Simulation summary

At the HSE06 level, AcFeIO6 (P312) shows a calculated band gap of 1.15 eV.